## rhombohedral PdCoOS (R3m, no. 160)
WC results
remark: doubtful
density of states within about 0.2 eV of the Fermi level: 0.377 states/eV per atom

## tetragonal La<sub>2</sub>FeAlO<sub>6</sub> (P4/mmm, no. 123)
BLYP results
density of states within about 0.2 eV of the Fermi level: 0.258 states/eV per atom
spin polarisation near the Fermi level: -58.18 %

## tetragonal RuNiAl<sub>2</sub> (P4/mmm, no. 123), -1% (110) biaxial strain
PBE results
density of states within about 0.2 eV of the Fermi level: 0.344 states/eV per atom
mean Fermi velocity: 5.386 10⁵ m/s

## cubic Heusler Mn<sub>3</sub>Ga, +1% (001) biaxial strain
PBEsol results
remark: not the ground state
density of states within about 0.2 eV of the Fermi level: 1.346 states/eV per atom
mean Fermi velocity: 1.404 10⁵ m/s
spin polarisation near the Fermi level: 10.34 %
largest spin moment on one atom: 1.303 μB
experiment: unstrained Mn3Ga (D0_22, I4/mmm): ordered moment 3.29 μB (for Mn, 2b site, total magnitude, tilted 21 deg from c-axis, neutron diffraction)

## hexagonal MnFeSb (P-62m, no. 189)
PBEsol results
density of states within about 0.2 eV of the Fermi level: 0.657 states/eV per atom
spin polarisation near the Fermi level: -42.97 %
largest spin moment on one atom: 3.057 μB

## orthorhombic PtIrGeSi (Pmn2<sub>1</sub>, no. 31)
PBE results
density of states within about 0.2 eV of the Fermi level: 0.141 states/eV per atom

## Tl-1201 (Sr<sub>2</sub>CuTlO<sub>5</sub>)
PBE results
remark: doubtful
density of states within about 0.2 eV of the Fermi level: 0.382 states/eV per atom

## Pt2GeSi (Pmn21), -1% biaxial strain in the (010) plane
PBE results
density of states within about 0.2 eV of the Fermi level: 0.244 states/eV per atom
energy relative to the unstrained cell: 2.174 meV/atom
mean in-plane stress, positive in tension: -2.127 GPa

## HfNbSe2Te2, sheet
WC results
density of states within about 0.2 eV of the Fermi level: 0.531 states/eV per atom

## rhombohedral Ti<sub>3</sub>FeSi<sub>4</sub> (R3, no. 146)
optB88-vdW results
density of states within about 0.2 eV of the Fermi level: 0.663 states/eV per atom
spin polarisation near the Fermi level: 4.53 %
largest spin moment on one atom: 0.813 μB

## orthorhombic TaVWN<sub>3</sub> (Amm2, no. 38), P = 6 GPa
r2SCAN results
density of states within about 0.2 eV of the Fermi level: 0.404 states/eV per atom

## cubic strontium molybdate(IV) (Pm-3m, no. 221)
r2SCAN results
density of states within about 0.2 eV of the Fermi level: 0.359 states/eV per atom

## CsCl-type AuGd
PBEsol results
remark: doubtful
density of states within about 0.2 eV of the Fermi level: 0.809 states/eV per atom
spin polarisation near the Fermi level: -11.22 %

## Sr2OsGeO6 (Fm-3m)
WC results
density of states within about 0.2 eV of the Fermi level: 0.423 states/eV per atom
spin polarisation near the Fermi level: -60.13 %
largest spin moment on one atom: 1.139 μB

## monoclinic Fe<sub>3</sub>Ni<sub>2</sub> (C2/m, no. 12), -2.25% [001] uniaxial strain, lateral dimensions fixed
PBE results
density of states within about 0.2 eV of the Fermi level: 1.006 states/eV per atom
spin polarisation near the Fermi level: -53.35 %
largest spin moment on one atom: 2.477 μB
experiment: unstrained Fe0.6Ni0.4 (alloy, Fm-3m): ordered moment 2.44 μB (polycrystal, for Fe, 298 K, disordered, neutron scattering)

## hexagonal platinum monobismuthide (P6<sub>3</sub>/mmc, no. 194), fixed MnBi cell
LDA (VWN) results
density of states within about 0.2 eV of the Fermi level: 0.443 states/eV per atom
mean Fermi velocity: 8.978 10⁵ m/s